First-principles data

- TiN(100) (clean surface), tricarbonyl(trimethylenemethane)ruthenium adsorbed on a full inhibitor layer of benzotriazole (bound by benzotriazole → C6H4N3* + ½ H2; 5.0 per nm²), 1.78 nm² periodic slab model: optB88-vdW//r2SCAN+rVV10 (remark: not checked against measurements) molecular E_ads, negative for exothermic adsorption -0.50 eV
- single W vacancy at the bcc-W(111) surface, larger supercell (135 sites), unreconstructed surface: DFT-PBEsol (remark: not checked against measurements; this ideal face wouldn't be stable in equilibrium) formation energy E_f, bulk reference 0.72 eV
- α-cristobalite SiO2(101) with 4.9 single silanols per nm², reaction O-Zr(C5H5)(NMe2)2* + H2O + H2O → O-Zr(C5H5)(NMe2)(OH)* + HNMe2 + H2O (co-reactant's ligand exchange; following O-H* + ZrCp(NMe2)3 → O-Zr(C5H5)(NMe2)2* + HNMe2; the grafted Zr is bonded to one O of the surface), 1.63 nm² cell: r2SCAN+rVV10 ΔZPE‡ (transition state minus adsorbed state) -0.15 eV, zero-point energy correction to the transition-state energy relative to the separated reactants 0.11 eV, zero-point correction to the co-adsorption energy of both molecules before reaction 0.26 eV, ZPE correction to the reaction energy, separated reactants → separated products 0.04 eV
- surface reaction cyclo[C(CH3)CH2CH2CH2CH](ads) → cyclo[C(CH3)CH2CH2CHCH](ads) + H(ads) on Ir(111): optB88-vdW//rev-vdW-DF2 (remark: not checked against measurements) ΔE_rxn (species adsorbed separately) -0.24 eV
- zinc–tellurium neutral-atom pair in isolation, lowest state found, referenced to the free atoms: scalar-relativistic PBE0 (remark: not checked against measurements) interaction energy ΔE_int at 1.3 Å 41.43 eV, interaction energy ΔE_int at 1.4 Å 26.50 eV, interaction energy ΔE_int at 1.5 Å 16.79 eV, interaction energy ΔE_int at 1.6 Å 10.37 eV, interaction energy ΔE_int at 1.8 Å 3.297 eV, interaction energy ΔE_int at 2 Å 0.316 eV
- gas-phase reaction SiI → Si + I: a collision-limit estimate on ωB97M-V//PBE0-D3(BJ) (remark: not checked against measurements) log10 of an upper bound on the high-pressure rate constant in s⁻¹ at 200 °C -17.2, log10 of an upper bound on the high-pressure rate constant in s⁻¹ at 300 °C -11.6, log10 of an upper bound on the high-pressure rate constant in s⁻¹ at 400 °C -7.7
- gaseous RuH2(CO)4, name: tetracarbonyldihydridoruthenium: ωB97M-V without VV10//ωB97X-D3(BJ) molecular dipole moment 1.06 D
- the aqueous cleavage of the Si-O bond of Si(CH2Cl)(OH)2-OSiH3 (a cluster model of a low-k film or a silane's monolayer) by OH⁻, 3 further explicit waters, etchant at 1 mol/L, associative path: LC-ωPBE-D3(BJ)/SMD//B3LYP-D4 (remark: this method missed its lab check; the change with temperature is unreliable) log10 of the per-bond transition state theory rate in s⁻¹ at 80 °C in 1 M etchant 3.6
- aqueous cleavage of the Si-O bond of SiH(OH)2-OSiH3 (a cluster model of hydrogen silsesquioxane) by water (helped by H3PO4), explicit solvation by 3 further H2O, 1 mol dm⁻³ etchant, by an associative mechanism: r2SCAN-D4/SMD//B3LYP-D4 (remark: this method missed its lab check) free energy of the pre-reaction complex with respect to the isolated reactants at 25 °C 3.7 kJ mol⁻¹, Gibbs free energy of the first intermediate (adduct) relative to the separated reactants at 25 °C 53.3 kJ mol⁻¹, Gibbs free energy of the second intermediate (adduct) relative to the separated reactants at 25 °C 69.0 kJ mol⁻¹, ΔG of the product complex vs. separated reactants (25 °C) 25.7 kJ mol⁻¹
- S substituting for Si at the tetragonal MoSi2(110)/N-terminated WC-type TaN(0001) coincidence interface, area per solute 0.71 nm², supercell with 4:9 surface cells, rotation angle 0.1°, in-plane strains in TaN of 2.8% and 2.5%: DFT-PBEsol (remark: the same calculation in r2SCAN missed its lab check; an idealized interface, with no sites tried inside the TaN; the fracture surfaces are metastable) Rice-Wang ΔW_sep per solute, solute retained on the cleaved MoSi2 surface (< 0 embrittling) -2.83 eV
- clean Ru(0001) surface, reaction Hf(NMe2)4 → Hf(NMe2)3* + NMe2* (Hf(NMe2)4 = tetrakis(dimethylamido)hafnium) at a full inhibitor layer of 1,2,4-triazole (bound by triazole → C2H3N3*; 3.8 per nm²), at a gas pressure of 10 Pa, in a 1.57 nm² simulation cell: transition-state theory on r2SCAN+rVV10 (remark: not checked against measurements; an unconfirmed saddle; the inhibitors move aside, over an unknown barrier; with estimated vibrations) log10 A (s⁻¹), reaction from the adsorbed state, 250 °C 8.6, log k (base 10, k in s⁻¹) for the surface reaction from the adsorbed state at 250 °C 0.0
- reaction SiN(CH3)2* → N(CH3)2* + Si* on Si-terminated MnP-type RhSi(011) (axes b < a < c): RPBE//rev-vdW-DF2 (remark: not checked against measurements) ΔE_rxn (species adsorbed separately) -0.40 eV
- gas-phase ion-pair formation e⁻ + TiF4(NHMe2) → TiF3(NHMe2)⁺ + F⁻ + e⁻: PBE0-D3(BJ)//ωB97X-D3(BJ) (remark: not checked against measurements) thermochemical threshold at 0 K 8.85 eV
- diamond cubic Si (space group Fd-3m), gold–nitrogen complex (Au(Si)–N(Si)), net charge 0, S = 1 spin state, roughly trigonal (C_3v): r2SCAN on HSE06 geometries (remark: the ground state is unsure) combined contribution of all gold atoms to the net spin magnetisation 0.37 electrons, combined contribution of all nitrogen atoms to the net spin magnetisation 0.01 electrons, combined contribution of all silicon atoms to the net spin magnetisation 1.61 electrons
- gas-phase dissociative ionization e⁻ + GaH(OtBu) → GaH⁺ + OtBu + 2 e⁻: PBE0-D3(BJ)//ωB97X-D3(BJ) (remark: not checked against measurements) thermochemical threshold at 0 K 10.73 eV
- V_N at a (21-30) 180° domain wall in wurtzite GaN, an IDB* broken by a kink at every 2.5 cells, which steps forward by shifting these kinks along, carrying one defect of charge +3 on every 87 Å² of wall: HSE06 on r2SCAN+rVV10 geometries (remark: not checked against measurements; one structure has almost no gap; an electronic state is unsure; uncorrected for its images' field, which can attract the wall) barrier to the wall stepping through the defect in the more favorable direction 0.476 eV, energy barrier for the DW to step through the point defect, hard direction of motion 0.491 eV, overall barrier to wall passage through the defect, lower-barrier direction 2.329 eV, highest overall energy barrier for domain-wall motion past the defect in the harder direction 2.731 eV